r²SCAN+rVV10 predicts that polar o-Hf₀.₅Zr₀.₅O₂ co-doped with cation-site Y (6.25%) and anion-site H (3.12%) (zero stress, one Hf₁₅Zr₁₅Y₂O₆₂H₂ special quasirandom structure (SQS)) has a mean Bader charge on Y atoms of 2.23 e, a mean Bader charge on Hf atoms of 2.72 e, a mean Bader charge on Zr atoms of 2.68 e, a mean Bader charge on O atoms of -1.36 e and a mean Bader charge on H atoms of -0.66 e.

r²SCAN+rVV10 predicts that antipolar o-HfO₂ (Pbca) with 6.25% of cation sites occupied by Y and 6.25% by Nb (lattice-matched to the polar phase's (001) plane under 0% biaxial strain, own minimum-energy orientation, cation disorder from a single Hf₂₈Y₂Nb₂O₆₄ SQS) has a mean Bader charge on Y atoms of 2.25 e, a mean Bader charge on Hf atoms of 2.73 e, a mean Bader charge on Nb atoms of 2.89 e and a mean Bader charge on O atoms of -1.35 e.